Simulation summary

Q: What does r²SCAN give for BaAu11In (C2/m)?
A: The mean Bader basin volume (Ba) is 23.7 Å³, the mean Bader basin volume (Au) is 20.2 Å³ and the mean Bader basin volume (In) is 15.5 Å³.

Task: estimate the r²SCAN result for Y3Sc3Ni (C2/m).
Answer: mean Bader basin volume (Y) 24.1 Å³, mean Bader basin volume (Sc) 24.5 Å³ and mean Bader basin volume (Ni) 35.4 Å³